Computed values

[r2SCAN meta-GGA] tetragonal Ag3 Au1 Ba2 Ge4 in P-4m2, at p = 1.5 GPa: change in volume = -2.131 %
[r2SCAN+D3(BJ)] trigonal ordered Hf0.75Zr0.25Se0.75Te1.25 in P3m1, at p = 4 GPa: change in volume = -9.773 %
[GGA-PBEsol] tetragonal Co1 Pd2 Pt2 in I4/mmm, at p = 5 GPa: change in volume = -1.982 %
[r2SCAN+D3(BJ)] monoclinic C8H7Cl4N2O2 in P21/m, at p = 4.5 GPa: change in volume = -14.48 %
[r2SCAN meta-GGA] rhombohedral C3 Mo2 V2 in R3m, at p = 8 GPa: change in volume = -2.550 %
[GGA-PBEsol] monoclinic As2 Au3 Lu1 in C2/m, at p = 10 GPa: change in volume = -8.714 %
[HSE06 hybrid DFT] tetragonal ordered AlP0.4As0.6 in I-4m2, at p = 2 GPa: change in volume = -2.298 %
[r2SCAN+rVV10] 2H-WTe2 in P63/mmc, at 4 GPa: change in volume = -7.709 %
[r2SCAN+rVV10] trigonal Ge2 Sb1 Sc1 Te5 in P3m1, at p = 2 GPa: change in volume = -4.080 %
[r2SCAN meta-GGA] Sc4InAl2N7 in R-3m, at 3 GPa: change in volume = -1.308 %
[r2SCAN meta-GGA] tetragonal Co8 Ta2 Ti1 W1 in P-4m2, at p = 4 GPa: change in volume = -1.724 %
[r2SCAN meta-GGA] tetragonal Ru1 S4 Sr2 in I4/mmm, at p = 4 GPa: change in volume = -4.808 %